Calculated properties

Within HSE12s, La4AgZn2Al in No. 12 (ordered variant in C2/m) is found to have a DOS near E_F (about ±0.4 eV) of 0.771 states/eV per atom.